r²SCAN+rVV10 with HSE06 band edges predicts that rhombohedral Y2C(0001) on an orthorhombic GeSe(100) substrate (remark: this method failed a lab check: a barrier's change between two metals on one substrate) has an electron barrier of 0.23 eV and a hole barrier of 1.10 eV.
r²SCAN+rVV10 with HSE06 band edges predicts that cubic ErMg(100) on an orthorhombic LaRhO3(100) substrate (remark: this method failed a lab check: a barrier's change between two metals on one substrate; 4f levels left out) has an electron barrier of 0.34 eV and a hole barrier of 1.81 eV.
r²SCAN+rVV10 with HSE06 band edges gives hexagonal YGa2(0001) on a cubic InAs(111)A substrate (remark: this method failed a lab check: a barrier's change between two metals on one substrate) an electron barrier of -0.48 eV and a hole barrier of 0.77 eV.
r²SCAN+rVV10 with HSE06 band edges predicts that hexagonal Ti2AlN(0001) on a TiO2(101) (I41/amd) substrate (remark: this method failed a lab check: a barrier's change between two metals on one substrate) has an electron barrier of 0.07 eV and a hole barrier of 3.52 eV.
r²SCAN with HSE06 band edges gives the ZrZn2/AlGaN2(0001) metal-semiconductor junction (remark: this method failed its lab check) an electron barrier of 1.46 eV and a hole barrier of 2.73 eV.
r²SCAN with HSE06 band edges predicts that the Mo2C/GaAs(001) metal-semiconductor junction (remark: this method failed a lab check: a barrier's change between two contacts on one III–V crystal; this method failed a lab check: a barrier's change between two nitrides or other such compounds on Si or Ge) has an electron barrier of 0.67 eV and a hole barrier of 0.56 eV.
r²SCAN+rVV10 with HSE06 band edges predicts that Al3Sc(111) on SiC(110) (zinc blende structure) has an electron barrier of 0.52 eV.
r²SCAN with hybrid band edges gives a-Zr0.8Mg0.2O1.8/single-layer MoS2 (remark: a learned potential made the glass; this method failed its lab check) an electron barrier of 2.257 eV and a hole barrier of 1.531 eV.